Calculations on one impact of a neutral 25 eV Ar atom on bare Si(100)-p(2×2) surface with asymmetric dimers (incident at 55° from the normal, on a line that passes 0.80 Å from Si at the top and 1.31 Å from Si 1.4 Å below the top, slab at 0 K) with PBEsol on r2SCAN geometries (remark: not checked against measurements; not converged with the k-mesh; one trajectory, not a mean) yield a lasting energy change (of the relaxed slab and whatever left it, at rest, over the untouched slab and the free projectile) of 2.52 eV.